DFT results

Calculations on Sc3IrGaAl2Ge2 (Amm2) with r2SCAN yield an electron-phonon coupling strength λ of 0.282 and a mean free path l_e of conduction electrons at 300 K of 8.052 nm. Calculations on LaCuGa (Imm2) (in the unit cell of LaPdGa) with PBEsol yield an electron-phonon coupling strength λ of 0.389 and a mean free path l_e of conduction electrons at 300 K of 4.247 nm. With r2SCAN, we obtain for Ge3C (R3m) (uniaxial strain ε = -0.75% along [11-20]) (remark: doubtful) an electron-phonon coupling strength λ of 0.213 and a mean free path l_e of conduction electrons at 300 K of 13.10 nm. With r2SCAN, we obtain for Ag3Al (Pmm2) an electron-phonon coupling strength λ of 0.318 and a mean free path l_e of conduction electrons at 300 K of 17.67 nm. Calculations on Cu2Pt (Fd-3m) with r2SCAN yield an electron-phonon coupling strength λ of 0.208 and a mean free path l_e of conduction electrons at 300 K of 21.18 nm. Calculations on NbRu2Ti (Fm-3m) with PBEsol yield an electron-phonon coupling strength λ of 1.291 and a mean free path l_e of conduction electrons at 300 K of 2.702 nm. Calculations on Ru2IrNi2Al5 (P4mm) (uniaxial strain ε = -1.5% along [100]) with PBEsol yield an electron-phonon coupling strength λ of 0.256 and a mean free path l_e of conduction electrons at 300 K of 11.91 nm. With r2SCAN, we obtain for ordered Mo0.375W0.625 (Cmmm) (in the unit cell of Ta3W5) an electron-phonon coupling strength λ of 0.332 and a mean free path l_e of conduction electrons at 300 K of 13.44 nm.